NdPt2(100) [Fd-3m] deposited on Po(100) [Pm-3m] by r²SCAN+rVV10 => ideal work of separation (W_sep) 2.24 J/m², d_min (film–substrate) 2.67 angstrom, contact potential difference V_CPD -2.21 eV
Cmcm ZrSi2(021) on Pnma ThS2(001) by r²SCAN+rVV10 (remark: this method failed a lab check: work of separation) => ideal work of separation (W_sep) 1.08 J/m²
I4/mmm La2BiO2(101) on Fm-3m CaF2(110) by r²SCAN+rVV10 (remark: this method failed a lab check: work of separation) => ideal work of separation (W_sep) 0.58 J/m²
film of TiN(001) on MnP-type NiGe(111) by r²SCAN+rVV10 => separation work 1.42 J/m², adhesion energy W_ad (capped at twice the metal's surface energy) 1.42 J/m², equilibrium contact angle 102 deg, film–substrate separation 1.95 angstrom
PtSe2(0001) [P-3m1] deposited on PbSe(100) [Fm-3m] by r²SCAN+rVV10 (remark: this method failed a lab check: work of separation) => ideal work of separation (W_sep) 0.42 J/m²
CuGaTe2(110) [I-42d] deposited on AgInSe2(110) [I-42d] by r²SCAN+rVV10 => ideal work of adhesion 0.98 J/m², closest approach of atoms across the junction 2.41 angstrom, interface dipole -0.23 eV
TaN(10-11) [P-6m2] deposited on CoB(110) [Pnma] by r²SCAN+rVV10 => ideal work of separation (W_sep) 4.98 J/m², d_min (film–substrate) 2.03 angstrom, contact potential difference V_CPD -1.10 eV
P63/mmc InGaO3(0001) on C2/c BiO2(100) by r²SCAN+rVV10 => ideal work of separation (W_sep) 1.13 J/m², d_min (film–substrate) 1.84 angstrom, interface dipole 1.20 eV
K3AuO(110) [Pm-3m] deposited on FeP2(010) [Pnnm] by r²SCAN+rVV10 => ideal work of separation (W_sep) 0.49 J/m², d_min (film–substrate) 3.13 angstrom, interface dipole -3.41 eV
ZrO2(110) [Fm-3m] deposited on Mg3P2(110) [Ia-3] by r²SCAN+rVV10 => ideal work of separation (W_sep) 1.52 J/m², d_min (film–substrate) 1.91 angstrom, interface dipole -1.95 eV
Cr(111) [Im-3m] deposited on HfS2(0001) [P-3m1] by r²SCAN+rVV10 (remark: this method failed a lab check: work of separation) => ideal work of separation (W_sep) 1.49 J/m²
YGa2(0001) [P6/mmm] deposited on Pt6Si5(001) [P2_1/m] by r²SCAN+rVV10 => ideal work of separation (W_sep) 3.56 J/m², d_min (film–substrate) 2.77 angstrom, contact potential difference V_CPD -1.41 eV
RbLaS2(0001) [R-3m] deposited on ZrO2(111) [Fm-3m] by r²SCAN+rVV10 => ideal work of separation (W_sep) 0.19 J/m², d_min (film–substrate) 3.03 angstrom, interface dipole -1.05 eV
AcH2(110) [Fm-3m] deposited on MgAl2O4(110) [Fd-3m] by r²SCAN+rVV10 (remark: this method failed a lab check: work of separation) => ideal work of separation (W_sep) 1.27 J/m²
Bi2O2Se(112) [I4/mmm] deposited on InVO4(010) [Cmcm] by r²SCAN+rVV10 => ideal work of separation (W_sep) 1.05 J/m², d_min (film–substrate) 2.21 angstrom, interface dipole -2.08 eV
Ti(0001) on TeO2(101) (paratellurite structure) by r²SCAN+rVV10 (remark: the interface didn't stay intact; this method failed its lab check) => separation work 5.74 J/m², adhesion energy W_ad (capped at twice the metal's surface energy) 4.81 J/m², equilibrium contact angle 0 deg